Computed values

α-cristobalite SiO2(101) with 4.9 single silanols per nm², surface O atom (bonded to H and Si, and to Ta of the adsorbate; donating an H bond to O; 0.1 Å below the adsorbate-free surface's top heavy atom) beside intact adsorbed Ta(OEt)5, coverage 0.61 per nm²; HSE06 ΔSCF on r2SCAN+rVV10 geometries (remark: its lab check passed, but had no case like this); core-level O 1s binding energy (from the vacuum level of the adsorbate-free surface, calibrated to one measured line) 538.56 eV; core-level O 1s binding-energy shift (relative to the substrate's own line) 0.61 eV
bare, unpassivated (0001) surface of the α polymorph of Al2O3, surface O atom (bonded to 3 Al, and to Hf of the adsorbate; 0.1 Å below the adsorbate-free surface's top heavy atom; one of 3 alike) beside the adsorbed product of the step Hf(NEtMe)4 → Hf(NEtMe)3* + NEtMe*, surface concentration Γ = 0.73 nm⁻²; r2SCAN ΔSCF on r2SCAN+rVV10 geometries (remark: its lab check passed, but had no case like this; the product may have lower forms); core-level O 1s binding energy (from the vacuum level of the adsorbate-free surface, calibrated to one measured line) 535.74 eV; core-level O 1s binding-energy shift (relative to the substrate's own line) 0.40 eV; initial-state part of the O 1s shift (relative to the substrate's own line) 0.42 eV; final-state (screening) part of the O 1s shift (relative to the substrate's own line) -0.02 eV